Calculated properties

Q: What does transition-state theory on optB88-vdW//r2SCAN+rVV10 give for the reaction MoCl5 → MoCl4* + Cl* at a full inhibitor layer of bis(dimethylamino)dimethylsilane (bound by SiMe2(NMe2)2 → SiC6H17N2* + ½ H2; 1.9 per nm²) on Ru(0001) (clean surface) (1.57 nm² supercell, gas pressure 10 Pa) (remark: not checked against measurements; an unconfirmed saddle; the inhibitors move aside, over an unknown barrier; with estimated vibrations)?
A: The decadic logarithm of the reverse reaction rate constant, k in s⁻¹, at 400 °C is 11.8 and the log10 of the reactive sticking probability at 400 °C is 0.0.

Task: estimate the transition-state theory on optB88-vdW//r2SCAN+rVV10 result for the reaction [C2H5O]* + MoO2Cl2 → Cl* + [C2H5O]MoO2Cl at a full inhibitor layer of ethanol (bound by EtOH + OH* → C2H5O* + H2O; 5.9 per nm²) on amorphous HfO2 with 6.7 OH per nm² (1.19 nm² cell, gas at 10 Pa) (remark: not checked against measurements; from a constrained structure, not a true saddle; in the adsorbed product the ligand only bridges to the surface; one patch of a glass that a learned potential made; the constraint may raise the top; with estimated vibrations).
Answer: decadic logarithm of the reverse reaction rate constant, k in s⁻¹, at 400 °C 12.0